Simulation summary

At the Boltzmann equation in r²SCAN+U, with Ag's mass set to 9 level, tetragonal Ag4Mn3O8 (P41212) (temperature: 300, mass of: Ag, mass: 9.0) (remark: without scattering by spins) shows a lattice thermal conductivity along b at 300 K by the Boltzmann equation in r2SCAN+U, with one element's mass changed of 2.79 W/(m K) and a lattice thermal conductivity along c at 300 K by the Boltzmann equation in r2SCAN+U, with one element's mass changed of 2.36 W/(m K). According to Boltzmann equation in r²SCAN+U, with Pt's mass set to 106.4, orthorhombic CuPtO2 (Pmna) (temperature: 300, mass of: Pt, mass: 106.4) (remark: without scattering by spins) has a lattice thermal conductivity along b at 300 K by the Boltzmann equation in r2SCAN+U, with one element's mass changed of 43.91 W/(m K) and a lattice thermal conductivity along c at 300 K by the Boltzmann equation in r2SCAN+U, with one element's mass changed of 51.28 W/(m K).